Computed values

Calculations on ordered Ta0.5Nb0.5Mn (P4/mmm, #123) with BEEF-vdW yield a Debye temperature from elastic constants of 424.8 K. With WC, we obtain for ordered Cs0.25Rb0.25K0.5Cl (P2/m, #10) a lowest Γ-point phonon frequency excluding acoustic modes (imaginary reported as negative) of 46.96 cm-1. Calculations on Y2H2O2SeS (Pm, #6) (on the lattice of In2H2O2SeS) with DFT (r2SCAN) (remark: without LO-TO splitting) yield a highest optical phonon frequency at Γ of 3413 cm-1. With DFT-PBEsol, we obtain for Cu3Ni3Sn2 (Fmmm, #69) (remark: without LO-TO splitting) a highest optical phonon frequency at Γ of 252 cm-1. With hybrid DFT (HSE06), we obtain for Ba3Ti2S6 (I4/mmm, #139) (+0.5% biaxial strain in the (001) plane) a maximum atom-resolved spin moment of 0.823 μB. Calculations on BaSr2In4O9 (R32, #155) with DFT-PBEsol yield an a-axis lattice constant of 5.809 angstrom, a c-axis length of 24.33 angstrom, a volumetric mass density of 6.417 g/cm³ and an average nearest-neighbor distance of 2.223 angstrom. With DFT (r2SCAN), we obtain for ordered In0.5Al0.5Sb (R3m, #160) (remark: without LO-TO splitting) a highest optical phonon frequency at Γ of 319 cm-1. With hybrid DFT (HSE06), we obtain for Rb2PbZnF6 (Fm-3m, #225) (at 5 GPa) a calculated minimum direct band gap of 6.234 eV. Calculations on La2InSi (Fm-3m, #225) with DFT (LDA) yield a V/N of 26.6 Å3/atom. Calculations on Al3InNP2As (Pm, #6) with DFT (LDA) yield an E_form of -0.53 eV atom⁻¹. Calculations on Sc2NiAl (P4/mmm, #123) with hybrid DFT (HSE06) yield a N(E) within ~0.2 eV of E_F of 0.375 states/eV per atom and an average v_F of 5.315 10⁵ m/s. Calculations on Ce3Tl3Se2STe3 (Cm, #8) with DFT-PBEsol yield an E_form of -1.08 eV atom⁻¹. With DFT (r2SCAN), we obtain for TiPtAg (P4/nmm, #129) a V/N of 16.3 Å3/atom. Calculations on 3C-aluminium nitride (-3% uniaxial strain along [110]) with G0W0+BSE yield a 589 nm refractive index with excitonic contributions included of 2.191. Experiment gives unstrained AlN (P63mc) a refractive index of 2.15 (at 413.3 nm). With DFT (r2SCAN), we obtain for RhCu4Al3 (P3m1, #156) a volumetric mass density of 6.878 g/cm³, an average nearest-neighbor distance of 2.525 angstrom, an a-axis lattice constant of 2.733 angstrom, a c-axis length of 16.35 angstrom and an average distance from the Rh site to its 12 nearest neighbors of 2.651 angstrom. Calculations on MnCoPtNi (Pmmm) with MVS yield a total magnetic moment per atom of 1.71 Bohr magnetons per atom. With MACE-MPA-0 (machine-learned potential), we obtain for NiPdAu2In8 (I4/mmm, #139) a G_VRH of 22.83 GPa, a Young's modulus (Voigt–Reuss–Hill average) of 60.93 GPa, an elastic stiffness c11 of 88.12 GPa, an elastic stiffness c12 of 48.43 GPa, an elastic stiffness c13 of 47.76 GPa and an elastic stiffness c33 of 87.58 GPa. With SCAN+rVV10, we obtain for MgSc2Ni (P4/mmm, #123) a N(E) within ~0.2 eV of E_F of 0.707 states/eV per atom and an average v_F of 3.711 10⁵ m/s. Calculations on SrThBr6 (C2/m) (on the lattice of CaThBr6) with rVV10 (remark: without LO-TO splitting) yield a highest optical phonon frequency at Γ of 199 cm-1. With CHGNet 0.3.0 (machine-learned potential), we obtain for calcium magnesium nitride (P-3m1, #164) (-1.5% uniaxial strain along [0001]) a total energy per atom referenced to zero strain of 0.952 meV atom⁻¹ and a σ (uniaxial, tension positive) of -1.372 GPa. Calculations on IrGe2 (Fm-3m, #225) with HISS+SOC yield a N(E) within ~0.2 eV of E_F of 0.371 states/eV per atom and an average v_F of 7.291 10⁵ m/s. Calculations on Ca4Co4BCSi2 (C2/m, #12) with r2SCAN+rVV10 yield a N(E) within ~0.4 eV of E_F of 0.449 states/eV per atom. Calculations on Cs2NiF5 (P4/mmm) with HISS yield a V/N of 21.0 Å3/atom. With PET-OMAD-S (machine-learned potential), we obtain for Ca6S5Se (C2/m, #12) (at 8 GPa) a V/N of 20.4 Å3/atom. Calculations on BaSrPCl (R3m, #160) with DFT (r2SCAN) yield a static ε_r of 13.2. With hybrid DFT (HSE06), we obtain for KNaCdSnS4 (I-4, #82) (remark: doubtful: it includes the strain energy of another functional's geometry) an excess enthalpy over a mechanical mixture of I-4 K2CdSnS4 and I-4 Na2CdSnS4 of -10.69 meV atom⁻¹. Calculations on VCrPt4 (Pmmm) (-3% uniaxial strain along [010]) with DFT-PBEsol yield a calculated energy gap of 0.00 eV. With DFT-PBEsol, we obtain for V2MoO8 (Cmm2, #35) (-1.5% uniaxial strain along [010]) a total energy per atom referenced to zero strain of 2.086 meV atom⁻¹ and a σ (uniaxial, tension positive) of -3.315 GPa. Calculations on MnNiO2 (Cmmm, #65) (at 4 GPa) with DFT (r2SCAN) yield a N(E) within ~0.2 eV of E_F of 0.411 states/eV per atom, a degree of spin polarisation around E_F of 29.23 % and a maximum atom-resolved spin moment of 4.288 μB. Calculations on Sc3SiTe2 (Immm, #71) with hybrid DFT (HSE06) yield a N(E) within ~0.2 eV of E_F of 0.327 states/eV per atom, a G_VRH of 45.03 GPa, a Young's modulus (Voigt–Reuss–Hill average) of 111.7 GPa, a Poisson's ratio (Voigt–Reuss–Hill average) of 0.240, a longitudinal sound velocity v_l (polycrystalline) of 5.184 km/s and an isotropic aggregate V_S of 3.033 km/s. With DFT-PBEsol, we obtain for ZrPbO4 (I4_1md, #109) a bulk modulus of 171 GPa. Calculations on K5AgO2Te (P4/mmm) with hybrid DFT (HSE06) yield a V/N of 30.3 Å3/atom.